{"formula": "HoCoFeCl7", "sg": "C2/m", "xc": "r²SCAN+U+rVV10", "mean atomic volume [Å³ per atom]": 24.1}
{"formula": "BaHfSnTe5", "sg": "P-1", "xc": "r2SCAN", "mean atomic volume [Å³ per atom]": 37.8}
{"formula": "Cr2Ga", "sg": "P-3m1", "case": "(01-12) face", "xc": "r²SCAN+rVV10", "work function Φ [eV]": 4.16}
{"formula": "Cu2FeAlS4", "sg": "I-42m", "xc": "r2SCAN", "calculated energy band gap [eV]": 0.43}